Computed values

F8 Sn2 V1 in C2/m; r2SCAN+U+rVV10; theoretical change in the smallest direct energy gap per unit volumetric strain: 1.72 eV; d ln M/d ln V: -0.01; B: 27.6 GPa
Pd2 Sn7 Sr3 in Cmmm; r2SCAN meta-GGA; atomic volume: 27.1 Å³ per atom
V4W5Mo in C2/m; r2SCAN meta-GGA; Fermi-level DOS projected onto V 3d orbitals (per eV per V atom): 0.80; Fermi-level DOS projected onto W 5d orbitals (per eV per W atom): 0.32; Fermi-level DOS projected onto Mo 4d orbitals (per eV per Mo atom): 0.35
Al1 Cu1 Ni1 Ti1 in F-43m; r2SCAN meta-GGA; shear elastic modulus: 71.5 GPa; E-modulus: 188 GPa; Poisson's ratio ν: 0.31; theoretical density: 6.35 g/cm³; B: 166 GPa; elastic anisotropy index Aᵁ: 1.6
Pr4(SeO3)2(SeO4)F6 in C2/c; r2SCAN meta-GGA; ΔH_f: -2.79 eV atom⁻¹
Au2 In1 Zn2 in I4/mmm; r2SCAN meta-GGA; electric field gradient V_zz at Zn: -0.72 ×10²¹ V/m²; asymmetry parameter η of the Zn EFG tensor: 0.00; magnitude of the Zn quadrupole coupling constant: 2.11 MHz; highest Zn NQR frequency: 0.633 MHz; electric field gradient V_zz at In: 5.82 ×10²¹ V/m²; asymmetry parameter η of the In EFG tensor: 0.00
Fe3 Ni4 in I4/mmm; r2SCAN meta-GGA; atomic volume: 11.2 Å³ per atom
As1 Li2 in P-62c; r2SCAN meta-GGA; average net Bader charge per Li atom: 0.86 e; average net Bader charge per As atom: -1.72 e